Computed values

Q: What does optPBE-vdW give for Al4InN2P3 in R3m, #160 ((0001) biaxial strain, ε = +2%)?
A: The theoretical bandgap energy is 0.00 eV.